With r2SCAN, we obtain for Cu5In2Sn in I4/mmm (remark: doubtful) an electronic DOS in a window of about ±0.2 eV centered on the Fermi energy of 0.232 states/eV per atom.